With hybrid DFT (HSE06), we obtain for a (10-10)-oriented surface of KIBr₂ (R-3m) (9.1 Å film) a theoretical E_gap of 2.81 eV.